La8FeCu2 (C2/m) by r²SCAN -> average volume per atom 31.2 A^3/atom